{"compound": "rhombohedral Sr₃Ag₂S₄", "space_group": "R-3m, #166", "method": "DD-r2SCANH with spin-orbit coupling", "computed electronic band gap [eV]": 3.29}
{"compound": "cubic Mn₃₂Co₃₁", "space_group": "Im-3m, #229", "method": "r²SCAN", "magnetic moment [μB/atom]": 2.03}